DFT results

1. Sr2Pd (I4/mmm): HSE bulk modulus 22 GPa
2. Ge4SSeTe2 (R-3m): PET-MAD-S 1.6 (machine-learned potential) elastic constant C44 52.30 GPa, Poisson's ratio (Hill average) 0.230, longitudinal speed of sound in a polycrystal 4.282 km/s, transverse speed of sound in a polycrystal 2.535 km/s, elastic Debye temperature 290.4 K
3. AlBN2 (R3m): r²SCAN lowest optical phonon at the zone centre (negative if imaginary) 317.3 cm⁻¹, mean lattice thermal conductivity at 300 K 23.60 W/(m K), lattice thermal conductivity across the c axis at 300 K 18.22 W/(m K), mean lattice thermal conductivity at 300 K with a single isotope of each element 23.82 W/(m K)
4. Sc2AgC (R-3m, #166): HSE density of states within about 0.2 eV of the Fermi level 0.858 states/eV per atom, mean Fermi velocity 2.988 10⁵ m/s
5. gallium antimonide (GaSb), under biaxial strain of +1.5% in the (110) plane: r2SCAN+D4 energy relative to the unstrained cell 4.774 meV/atom, mean in-plane stress, positive in tension 1.757 GPa
6. ordered Hf0.5Zr0.5SiO4 (I-4, #82): optPBE-vdW volume 10.0 Å³/atom
7. LaAlPAs (R3m, #160): MS1 calculated band gap 1.73 eV
8. LaRh2B2O (I4/mmm, #139): HSE (remark: without LO-TO splitting) top optical phonon 636 cm-1
9. LaGa6Si (P4/mmm, #123): HISS calculated band gap 0.00 eV
10. ordered Cs0.5Rb0.5Te (Pmc21, #26): HSE lattice constant a 4.989 Å, lattice constant b 6.198 Å, lattice constant c 11.45 Å, density 4.444 g/cm³, mean distance to the nearest neighbour 3.278 Å, shortest distance from Rb to its first shell of neighbours 3.696 Å
11. Nb4AgPd (Cmmm): r2SCAN+SOC volume 17.1 Å³/atom
12. ScHfAl4 (F-43m, #216): HSE energy of formation -0.51 eV/atom